Computed values

optB88-vdW predicts that ZrTaSn2Se8 [P2/m, no. 10] has an average DOS within approximately ±0.4 eV of the Fermi level of 0.293 states/eV per atom.
r2SCAN+SOC predicts that Hf substituting for Sc in ScZrRuIr [F-43m] (1 in 8) has an average DOS within approximately ±0.4 eV of the Fermi level of 0.407 states/eV per atom.
r2SCAN meta-GGA predicts that a copper atom occupying a platinum lattice site (Cu(Pt)) (site 2 of 4) in CaY3Pt8 [P3m1, no. 156] (1 of 24 replaced) has an average DOS within approximately ±0.4 eV of the Fermi level of 0.564 states/eV per atom.
HSE06 hybrid DFT gives Ba2SrAg6 [P6/mmm, no. 191] an average DOS within approximately ±0.4 eV of the Fermi level of 0.347 states/eV per atom, an isotropic shear modulus μ (Hill approximation) of 14.53 GPa, a Young's modulus E in the Hill approximation of 37.85 GPa, a stiffness matrix element C11 of 62.60 GPa, a stiffness matrix element C12 of 34.87 GPa and a stiffness matrix element C13 of 21.10 GPa.
BLYP gives Zr6RuInSi [P-6, no. 174] an average DOS within approximately ±0.4 eV of the Fermi level of 1.150 states/eV per atom and a mixing enthalpy with respect to P-62m Zr6RuSi2 and P-62m Zr6RuIn2 of -11.55 meV atom⁻¹.
WC gives a silicon atom occupying a gallium lattice site (Si(Ga)) in PtAuGa2 [P-3m1, no. 164] (x_Si = 8.33%) an average DOS within approximately ±0.4 eV of the Fermi level of 0.394 states/eV per atom.
DFT (PBEsol) predicts that Pd substituting for Ca in CaCu2O3 [Pmmn] (1 in 8) has an average DOS within approximately ±0.4 eV of the Fermi level of 0.334 states/eV per atom.
DFT-LDA predicts that Mn3Al9Ga [Cc, no. 9] (dopants on mutually distant sites) has an average DOS within approximately ±0.4 eV of the Fermi level of 0.539 states/eV per atom, an electron spin polarization in an energy window around E_F of -3.11 %, a net magnetic moment of the simulation cell (spin only) of 7.82 μ_B and a largest local spin magnetic moment μ_spin of 1.637 μ_B.